{"compound": "rhombohedral Lu8Sc7In4HfN20", "space_group": "R3m", "method": "r2SCAN", "shear modulus [GPa]": 135, "Young's modulus [GPa]": 331}
{"compound": "rhombohedral AlSiTe", "space_group": "R-3m", "method": "r²SCAN+D4", "formation energy [eV per atom]": -0.3}
{"compound": "monoclinic Zn2TeS", "space_group": "Cm", "method": "r2SCAN", "volume [Å³ per atom]": 24}
{"compound": "monoclinic Sr2ZnTeO6", "space_group": "P2_1/c", "method": "derived from HSE06, and from the study of doping limits (r²SCAN, against HSE06's band edges)", "span between the two doping limits [eV]": 2.30}